Computed values

* formation of OsO3(OH)F from OsO4 and HF via gas-phase addition: ωB97X-D3(BJ) net charge on the Os atom in reactant 1 by Hirshfeld partitioning 0.97 e, H–F bond length (reacting bond, second reactant) 0.93 Å, H-F Mayer BO (reacting bond, reactant 2) 0.97